Computed values

dried amorphous SiO2, with strained, exposed Si and 1.4 free OH per nm², surface O atom (bonded to Si, and to C of the adsorbate; 1.6 Å below the adsorbate-free surface's top heavy atom) beside reacted 3-hexyne (inserted into a surface Si-O bond), coverage 0.69 per nm²; r²SCAN ΔSCF on r²SCAN+rVV10 geometries (remark: its lab check passed, but had no case like this; one small patch, and a learned potential made the glass; the surface is metastable, as it has a lower form; other products may be lower); oxygen 1s ionisation energy referred to the adsorbate-free surface's vacuum level after calibration against a single measured line 538.18 eV; O 1s relative binding energy (substrate line set to zero) 0.01 eV; initial-state part of BE(O 1s) − BE(substrate O 1s) 0.42 eV; final-state contribution to the O 1s core-level shift relative to the substrate peak -0.41 eV